Compound, Space group, Theory, "Calculated minimum direct gap minus fundamental gap from G0W0, excluding exciton binding [eV]"
calcite-type AlBO3, R-3c, G₀W₀@r2SCAN, 0.13
B3P3N8, Cc, G₀W₀@r2SCAN, 0.10
La4SbO4I, C2/m, G₀W₀@r2SCAN, 0.10
MgB4O7, P6122, G₀W₀@r2SCAN, 0.01
C16H8N4Se, P21, G₀W₀@r2SCAN, 0.02
MgSiF6, Pn-3, G₀W₀@r2SCAN, 0.00
Cs4Mg3F10, Cmce, G₀W₀@r2SCAN, 0.03
SnNbO3F, P21/c, G₀W₀@r2SCAN, 0.13
Zn2SiO4-I, -, G₀W₀@r2SCAN, 0.00
BeInAl2SiN5, P21, G₀W₀@r2SCAN, 0.06
SrBPO5, P31, G₀W₀@r2SCAN, 0.00
TlLaO3, Pnma, G₀W₀@r2SCAN, 0.00